| Crystal | Space group | Case | Theory | Remark | γ_surf [J/m2] |
|---|---|---|---|---|---|
| hexagonal RbSnBi(11-20) slab | P63mc | - | DFT (r2SCAN) | - | 0.36 |
| tetragonal BaPd5Sb4(130) slab | P4/n | - | DFT (r2SCAN) | perhaps lowered by a distortion | 0.59 |
| CsGaS2-mC16 | C2/c | (130) surface | r²SCAN+rVV10 | - | 0.27 |
| orthorhombic SrGa2Si4(011) slab | Cmc21 | - | DFT (r2SCAN) | - | 1.07 |
| orthorhombic NaPbAt3(010) slab | Imm2 | - | r²SCAN+rVV10 | - | 0.20 |
| Sc2Ge2O7 | Fd-3m | (100) surface | r²SCAN+rVV10 | - | 2.41 |
| monoclinic LiBe5NOF12(11-2) slab | Cm | - | r²SCAN+rVV10 | - | 0.28 |
| β-cadmium diphosphide(112) slab | P43212 | - | DFT (r2SCAN) | - | 0.67 |
| hexagonal WMoTe4(10-13) slab | P-6m2 | - | r²SCAN+rVV10 | may be polar | 0.84 |
| hexagonal hafnium disulfide (HfS2) | P63/mmc | (0001) surface | r²SCAN+rVV10 | - | 0.15 |
| cubic Ba2CrOsO6(111) slab | Fm-3m | - | DFT (r2SCAN) | - | 1.38 |
| BeGaAsTe | P3m1 | (10-10) surface | DFT (r2SCAN) | - | 0.53 |
| monoclinic Rb3TaO3(O2) | P21/c | (110) surface | DFT (r2SCAN) | perhaps lowered by a distortion | 0.27 |
| Zn4Te3S | Pmn21 | (230) surface | DFT (r2SCAN) | - | 0.30 |
| trigonal Sr3La3Bi2Se4(01-14) slab | P-3m1 | - | r²SCAN+rVV10 | - | 0.57 |
| tetragonal Mg5Ag2Sb4(001) slab | P-42m | - | DFT (r2SCAN) | - | 0.49 |